Relaxed structures from a DFT study of an O vacancy near the interface of amorphous La2O3 on amorphous SiO2

They can include metastable forms and reference structures, such as a clean host or a free molecule. Learned potentials proposed many of the starting structures, and made any amorphous part.

A periodic cell (La72O247Si70), relaxed in HSE06:
389
Lattice="11 11 0 -11 11 0 0 0 26.0342" pbc="T T T"
Si 1.33 3.877 0.075
La 4.875 10.442 0.094
La -6.055 10.453 0.125
Si -1.995 10.907 0.067
Si 1.318 14.872 0.066
O -5.299 8.121 0.266
O 5.659 8.104 0.267
O 0.976 8.167 0.341
O 0.972 19.198 0.337
La 1.285 11.855 0.442
La -9.673 11.87 0.48
O 7.394 10.787 0.602
La -2.342 14.058 0.74
La -2.311 2.998 0.776
O -3.494 10.878 0.767
O 9.96 11.399 0.836
O 0.07 14.182 0.831
O 0.083 3.243 0.884
O 2.693 3.353 0.856
La -0.693 6.459 0.895
O 2.681 14.353 0.854
La -0.705 17.51 0.909
O -7.953 10.53 1.104
O 2.987 10.51 1.089
La 2.795 6.964 1.394
La 2.782 17.995 1.405
O -4.893 14.29 1.544
O 6.062 14.285 1.568
O -2.223 4.962 2.195
O -2.218 15.99 2.195
La -3.734 8.97 2.475
La 7.212 8.991 2.497
O -5.615 10.546 2.471
O 5.347 10.566 2.451
O 0.888 6.107 2.585
O -1.485 8.248 2.562
O 0.873 17.143 2.593
O -1.526 19.273 2.553
La -4.532 5.317 2.818
O -2.339 13.042 2.795
O 8.572 13.04 2.843
La -4.526 16.314 2.816
O 4.103 5.683 2.925
O 1.224 11.884 2.855
O 4.094 16.698 2.934
O -9.717 11.906 2.956
La 2.74 3.785 3.349
La -0.957 11.025 3.283
La 10.04 11.036 3.291
La 2.733 14.805 3.341
O -8.219 8.295 3.373
O 2.766 8.269 3.369
La -4.603 12.514 3.381
La 6.319 12.533 3.425
La -7.863 10.607 3.479
La 3.067 10.595 3.46
O -4.625 7.475 4.04
O 6.367 7.479 4.042
O -6.87 13.208 4.071
O 4.028 13.166 4.077
La -1.378 3.88 4.2
La 0.175 7.547 4.202
La -1.383 14.866 4.192
La 0.125 18.544 4.23
O -3.062 10.23 4.359
O 7.891 10.25 4.361
O -4.046 4.074 4.574
O -3.995 15.068 4.556
O 0.384 9.822 4.824
O 0.99 3.619 4.869
La -7.012 7.113 4.946
La 3.994 7.101 4.947
O 0.987 14.622 4.863
O 0.301 20.796 4.882
O -0.923 1.633 5.04
O -0.906 12.612 5.039
O 3.566 4.873 5.593
O -0.988 5.75 5.623
O 3.556 15.883 5.601
O -0.994 16.757 5.626
O -4.614 12.441 5.696
O 6.322 12.447 5.744
La 1.188 1.486 5.795
La 1.212 12.503 5.796
O -8.033 10.719 5.988
O 2.986 10.724 5.983
O 1.79 7.314 6.059
La -3.666 8.54 6.075
La 7.331 8.547 6.087
La -5.654 14.44 6.148
O 1.773 18.319 6.056
La 5.333 14.483 6.197
La -2.535 11.967 6.502
La 8.436 11.977 6.479
La 1.418 5.093 6.748
La 1.413 16.101 6.751
O -5.816 8.178 6.857
O 5.187 8.177 6.858
La 1.332 9.411 7.012
La 1.311 20.406 7.026
O -2.299 3.065 7.584
O -3.689 10.286 7.639
O 7.315 10.297 7.644
O -2.288 14.076 7.582
O 1.442 2.753 7.737
La -2.216 5.569 7.736
La -6.188 10.531 7.713
La 4.812 10.561 7.694
O -0.454 10.955 7.653
O 10.547 11.023 7.68
O 1.426 13.754 7.741
La -2.22 16.582 7.73
O -2.265 7.859 7.786
O -2.245 18.88 7.782
O -4.75 4.928 8.055
O -4.736 15.936 8.052
O -6.013 13.02 8.254
O 4.975 13.025 8.286
O -0.106 5.227 8.59
O -0.108 16.248 8.595
O -8.233 9.896 8.674
O 2.768 9.937 8.669
O 2.895 5.401 8.83
O 2.892 16.405 8.829
La -6.182 6.786 9.041
La 4.82 6.785 9.035
La -1.734 9.719 9.14
La 9.266 9.752 9.144
La -0.47 2.847 9.214
La -0.48 13.885 9.238
La -4.012 13.957 9.239
La 6.992 13.943 9.256
La -7.861 13.948 9.356
La 3.127 13.95 9.371
O -5.852 9.144 9.811
O 5.144 9.14 9.814
O -2.127 12.355 10.01
O 8.867 12.352 10.027
O -2.44 4.497 10.124
O -2.428 15.495 10.129
La 1.159 6.091 10.421
La 1.162 17.109 10.424
O 0.014 8.458 10.476
O 0.033 19.484 10.481
O 1.143 3.681 10.724
O 1.144 14.701 10.738
La -8.11 9.832 10.884
La 2.906 9.84 10.877
O -8.356 12.225 10.896
O 2.639 12.236 10.914
O -4.876 6.573 11.091
O 6.127 6.57 11.091
O 3.187 7.264 11.111
O 3.189 18.268 11.113
O -2.531 9.811 11.399
O 8.468 9.809 11.402
O -4.492 13.397 11.546
O -6.844 14.798 11.503
O 4.158 14.806 11.507
O 6.51 13.401 11.56
La -4.633 8.841 11.679
La 6.368 8.837 11.68
La -2.98 5.337 12.102
La -2.983 16.337 12.107
La -2.482 12.142 12.185
La 8.513 12.141 12.203
O -6.139 10.532 12.441
O 4.869 10.543 12.428
Si -5.627 14.167 12.389
Si 5.372 14.174 12.396
La 1.995 2.592 12.553
O -0.319 6.249 12.636
La -0.735 8.731 12.617
La 1.993 13.602 12.568
O -0.309 17.26 12.639
La -0.736 19.735 12.622
La 4.245 6.089 12.76
La 4.246 17.094 12.766
O 0.015 1.47 12.991
O -9.46 9.688 13.039
O 1.545 9.692 13.027
O 0.01 12.48 12.981
O -2.175 3.368 13.229
O 1.96 5.044 13.207
O -2.181 14.368 13.231
O -5.008 15.44 13.157
O 5.992 15.446 13.166
O 1.968 16.053 13.22
O -2.813 7.578 13.343
O -6.394 13.082 13.377
O 4.6 13.09 13.381
O -2.809 18.576 13.359
Si -6.269 11.479 13.715
Si 4.738 11.486 13.705
Si 0.581 5.613 13.826
Si 0.586 16.62 13.831
O -5.311 7.68 13.868
O 5.692 7.675 13.872
O -1.494 10.697 13.956
O 9.5 10.695 13.968
Si -0.407 0.785 14.408
O -7.692 11.208 14.45
O 3.322 11.199 14.446
Si -0.406 11.79 14.398
Si -8.967 10.191 14.477
Si 2.038 10.192 14.465
Si -3.864 7.732 14.578
Si 7.135 7.733 14.59
O 6.083 11.348 14.632
O -0.244 15.479 14.649
Si -1.548 3.489 14.7
O -0.246 4.478 14.656
O -4.94 11.335 14.66
Si -1.548 14.491 14.699
O 0.954 6.814 14.914
O 0.954 17.816 14.927
O -10.145 11.084 15.184
O 0.864 11.094 15.167
O -1.063 2.036 15.267
O -8.495 8.892 15.34
O 2.501 8.89 15.329
O -1.06 13.038 15.263
O 3.533 6.359 15.411
O -3.649 9.144 15.36
O 7.342 9.15 15.37
O 3.533 17.361 15.423
O -2.708 4.102 15.678
O -3.566 6.589 15.696
Si 2.231 7.361 15.732
O -2.7 15.113 15.681
O -3.567 17.597 15.719
Si 2.232 18.363 15.744
Si -4.288 10.508 15.903
Si 6.707 10.525 15.893
O -5.333 15.774 16.188
O 5.663 15.775 16.195
Si -3.736 5.142 16.367
Si -3.734 16.142 16.378
Si 4.253 5.429 16.592
Si 4.251 16.431 16.604
O -3.165 11.393 16.663
O 7.816 11.409 16.678
O -5.487 10.201 16.942
O 5.476 10.239 16.901
O 3.139 4.312 16.958
O 3.136 15.318 16.977
O 2.098 7.346 17.347
O 2.099 18.348 17.359
O 1.002 2.888 17.731
O 0.992 13.894 17.739
O 4.49 6.428 17.841
O 4.492 17.432 17.852
O -3.367 5.167 17.959
Si -2.686 12.141 18.007
Si 8.306 12.16 18.018
O -3.378 16.145 17.974
O -1.086 1.344 18.105
O -1.08 12.33 18.103
Si 2.407 3.54 18.176
O -3.404 13.582 18.169
O 7.596 13.605 18.187
Si 2.397 14.544 18.19
Si 3.343 7.441 18.396
Si 5.2 9.886 18.443
Si 3.342 18.44 18.411
O -7.08 8.92 18.547
O 3.924 8.92 18.523
Si -5.794 9.874 18.483
O -7.567 13.382 18.624
O 3.419 13.382 18.635
Si -0.22 2.554 18.747
Si -0.224 13.542 18.755
O -1.201 3.84 18.891
Si -2.821 3.953 18.883
O -1.216 14.818 18.915
Si -2.837 14.921 18.892
O 6.533 9.167 19.064
O -4.488 9.156 19.157
O -6.153 11.241 19.269
O 4.846 11.238 19.258
O -3.115 11.33 19.32
O 7.88 11.352 19.336
O 1.992 4.54 19.389
O 1.976 15.54 19.404
O 2.874 6.947 19.832
Si -7.219 12.32 19.787
Si 3.782 12.316 19.789
O 2.873 17.94 19.844
Si 7.617 9.929 20.005
Si -3.39 9.946 20.06
O 0.384 2.182 20.211
O 9.058 9.22 20.239
O 0.384 13.158 20.214
O -1.961 9.226 20.318
O 2.452 11.543 20.281
O -8.556 11.554 20.27
O -3.309 4.079 20.417
O -3.342 15.008 20.425
Si 2.529 5.543 20.535
Si 2.517 16.541 20.55
O -6.594 13.185 21.006
O 4.426 13.181 21
O 3.867 4.841 21.093
Si -9.882 12.023 21.085
Si 1.123 12.008 21.095
O 3.847 15.828 21.11
O 0.314 8.209 21.244
O 0.072 10.802 21.206
O 0.333 19.223 21.222
O 0.064 21.815 21.162
Si -0.733 20.431 21.323
Si -0.74 9.425 21.387
O 6.844 10.166 21.393
O -4.141 10.268 21.445
O 1.508 5.944 21.735
O 1.501 16.957 21.75
Si -6.591 14.546 21.871
Si 4.427 14.54 21.869
Si -3.508 3.86 21.999
Si -3.529 14.787 22.011
O 2.859 8.124 22.233
O 2.868 19.128 22.247
Si 1.348 7.489 22.262
O 5.91 14.892 22.343
Si 1.351 18.509 22.263
O -5.107 14.86 22.369
O -9.354 12.556 22.521
O 1.662 12.557 22.521
O -2.984 13.342 22.538
O 8.046 13.42 22.529
O -2.838 5.066 22.821
O -1.419 9.441 22.839
O -2.836 15.985 22.823
O -1.451 20.46 22.757
Si -4.67 10.108 22.929
Si 6.306 10.126 22.88
O -6.228 9.714 23.082
O 4.754 9.722 23.063
O -7.496 14.346 23.198
O 3.556 14.313 23.215
Si 3.869 8.411 23.44
Si -7.121 8.408 23.457
O 6.382 11.587 23.56
O -3.823 8.989 23.715
O 7.166 9.068 23.738
O -4.57 11.519 23.711
O -6.108 7.216 23.827
O 4.891 7.228 23.81
O 0.859 7.752 23.774
Si -8.538 13.2 23.774
Si 2.477 13.195 23.774
O 0.845 18.793 23.766
Si 7.549 12.683 23.899
O -2.018 18.159 23.945
Si -2.254 19.735 23.926
Si -2.243 8.746 24.021
Si -3.41 12.654 23.964
O -1.979 7.165 24.106
Si -2.689 5.713 24.298
Si -2.694 16.713 24.258
O 8.773 11.879 24.613
O 1.358 2.984 24.685
O -2.165 11.949 24.73
O 1.38 14.008 24.661
O -7.945 8.721 24.829
O 3.048 8.732 24.814
O 0.916 10.319 24.78
O -10.038 10.357 24.773
O 3.349 12.324 24.813
O -7.624 12.357 24.799
O -4.046 13.748 24.934
O 6.948 13.718 24.948
O -4.14 5.987 25.002
Si 1.346 8.816 24.962
O -4.133 17.013 24.974
Si 1.356 19.847 24.959
O -1.811 4.9 25.33
Si 5.505 6.848 25.289
Si -5.485 6.852 25.306
O -1.797 15.971 25.326
O 9.175 9.313 25.368
O -1.88 9.354 25.454
La -6.162 14.49 25.734
La 4.835 14.51 25.756
O 1.328 5.451 25.943
Si 8.823 10.826 25.9
O 4.534 5.769 25.987
O 1.3 16.449 25.972
O 4.535 16.794 26.025
